Computed values

Q: What does r²SCAN give for Cd3ZnO4 [P-43m] (remark: without LO-TO splitting)?
A: The highest-frequency Γ mode without LO–TO splitting is 507 cm⁻¹.

Q: What does PET-OMat-S (machine-learned potential) give for NiCo2Ge2 [P3m1]?
A: The Hill shear modulus is 60.02 GPa, the E_VRH is 160.7 GPa, the elastic stiffness coefficient c11 is 260.1 GPa, the elastic stiffness coefficient c12 is 155.2 GPa, the elastic stiffness coefficient c13 is 88.53 GPa and the elastic stiffness coefficient c33 is 314.0 GPa.

Q: What does r2SCAN+SOC give for WRh5 [P-62m]?
A: The electronic DOS in a window of about ±0.2 eV centered on the Fermi energy is 1.044 states/eV per atom.

Q: What does PET-MAD-S 1.6+D3(BJ) (machine-learned potential) give for In3Al2AsSb4 [R3m, No. 160] (at 1 GPa)?
A: The lowest optical phonon frequency at Γ (imaginary shown as negative) is 24.87 cm⁻¹.

Q: What does CHGNet 0.3.0 (machine-learned potential) give for MnAgF6 [R-3] (remark: without LO-TO splitting)?
A: The highest-frequency Γ mode without LO–TO splitting is 526 cm⁻¹.

Task: estimate the LDA result for Ba3Y2S6 [I4/mmm, No. 139].
Answer: enthalpy of formation -2.18 eV per atom

Q: What does HSE06 give for PbSi5 [C2/m, No. 12] (+2.4% biaxial strain in the (001) plane)?
A: The average volume per atom is 23.6 Å^3/atom.

Q: What does PBEsol give for Ta3Ir6Cu2Au [Immm]?
A: The polycrystalline P-wave velocity is 4.914 km s⁻¹, the polycrystalline shear wave velocity is 2.566 km s⁻¹ and the elastic Debye temperature θD is 349.3 K.

Task: estimate the EAM (force field) result for Co4Ni5 [I4/mmm, No. 139].
Answer: B0 179 GPa

Q: What does rVV10 give for TiZrPtSe6 [P312, No. 149]?
A: The enthalpy of formation is -0.85 eV per atom.

Q: What does r²SCAN give for In7P3Bi2Sb2 [R3m, No. 160]?
A: The enthalpy of formation is -0.18 eV per atom.

Task: estimate the SevenNet-0 (machine-learned potential) result for Sc6Al2NO [Fm-3m, No. 225].
Answer: average volume per atom 17.3 Å^3/atom